First-principles data

compound	functional	remark	standard deviation among sites of the energy of the hydroxyl form with two neighbouring trapped electrons minus that of the hydride form in the -1 charge state [eV]
interstitial H in amorphous In2O3 (in cells of 150 atoms)	HSE06 hybrid DFT	a learned potential made the glass; not checked against measurements; some of its traps are shallow in r2SCAN, and may ionise in a larger cell	0.61
interstitial H in amorphous In-Al-Zn oxide (In:Al:Zn = 3:1:2)	HSE06 (relaxed in HSE06)	a learned potential made the glass; not checked against measurements; some of its traps are shallow in r2SCAN, and may ionise in a larger cell	0.33
H at an interstitial site of a-InGaSnZnO (In:Ga:Sn:Zn = 2:1:1:2)	r2SCAN meta-GGA	a learned potential made the glass; not checked against measurements; some of its traps are shallow in r2SCAN, and may ionise in a larger cell	0.41